Calculated properties

cubic Rh (No. 225), cleavage fracture on a (111) plane decorated with As_Rh substitutional defects, Γ_As = 4.0 nm⁻² (1 per 4 primitive 2D cells), cell charge q = 0, cleaved between atomic planes spaced by 2.19 Å by r2SCAN+rVV10 on r2SCAN geometries (remark: the same calculation in r2SCAN missed its lab check) -> relaxed ΔW_sep per As atom (bulk-to-surface E_seg, negative if embrittling) -1.38 eV, relative change in relaxed work of separation with respect to the pure crystal -16.6 %